1. Cr2Fe (Cmcm): LDA (VWN) (remark: doubtful: it includes the strain energy of another functional's geometry) energy relative to the Fmmm structure 39.10 meV/atom